Simulation summary

Within hybrid DFT (HSE06), Mg2AgAlSe4 in I-42m is found to have a calculated lowest direct band-gap energy E_dir of 2.925 eV, a directionally averaged hole effective mass (harmonic mean) of 1.500 m_0, a polycrystalline shear modulus in the Voigt-Reuss-Hill approximation of 18.35 GPa, a modulus of elasticity (Hill average) of 49.35 GPa, a second-order elastic constant C11 of 69.58 GPa and a second-order elastic constant C12 of 45.55 GPa.

Within hybrid DFT (HSE06), ZrTiTa2Nb4Ge4 in I4mm is found to have a calculated energy band gap of 0.00 eV.

SrLa2Se2F4 in I4/mmm was studied in SevenNet-0+D3(BJ) (machine-learned potential) (remark: without LO-TO splitting), where its highest-frequency Γ mode without LO–TO splitting equals 333 1/cm.

Ni2Ga in I4/mcm (at 8 GPa) was studied in DFT (r2SCAN) (remark: doubtful), where its unit-cell parameter c equals 4.855 angstrom.

Within DFT-PBEsol, ordered Pd2Ge0.5Si0.5 in P4mm is found to have a min. optical phonon freq. at Γ (imag. as negative) of 72.79 1/cm, a phonon contribution to the basal-plane electrical resistivity at 300 K of 23.65 uOhm cm, a phonon-limited electrical resistivity ρc at 300 K of 29.07 uOhm cm, an electron-phonon interaction constant lambda of 0.219 and an electron mean free path at 300 K of 14.44 nm.

SnFe3Ge2 in P6/mmm was studied in DFT-PBEsol, where its second-order elastic constant C13 equals 88.40 GPa, its second-order elastic constant C33 equals 262.2 GPa, its second-order elastic constant C44 equals 78.64 GPa, its maximum site-projected spin moment equals 1.208 Bohr magnetons, its isotropic Poisson ratio (VRH) equals 0.310 and its longitudinal wave speed cL in a polycrystal equals 5.604 km/s.

Sr2SCl2 in R-3m was studied in rev-vdW-DF2, where its second-order elastic constant C13 equals 11.12 GPa, its second-order elastic constant C33 equals 21.18 GPa, its second-order elastic constant C44 equals 7.29 GPa and its isotropic Poisson ratio (VRH) equals 0.268.

Within SG4, Nb2Ta2CN2 in Imm2 is found to have a formation energy per atom of -0.96 eV per atom.

Within MEAM (force field), CrMn2Ni in Fm-3m (+2.4% biaxial strain in the (001) plane) (remark: without LO-TO splitting) is found to have a highest-frequency Γ mode without LO–TO splitting of 262 1/cm.

Ta5Cr in C2/m (+2% uniaxial strain parallel to [001]) was studied in PET-OMat-S (machine-learned potential) (remark: without LO-TO splitting), where its highest-frequency Γ mode without LO–TO splitting equals 213 1/cm.

Within DFT (r2SCAN), Li2CdTi6C3 in Cm (remark: doubtful) is found to have a polycrystalline shear modulus in the Voigt-Reuss-Hill approximation of 35.02 GPa, a modulus of elasticity (Hill average) of 92.57 GPa, an ω_max(Γ) of the simulation cell of 673.4 1/cm, a mixing energy relative to LiTi2C and CdTi2C in the R3m structure of -34.83 meV per atom, an isotropic Poisson ratio (VRH) of 0.322 and a longitudinal wave speed cL in a polycrystal of 5.661 km/s.

ZrAgGa in I4mm was studied in DFT-PBEsol, where its cell volume per atom equals 17.6 Å³/atom.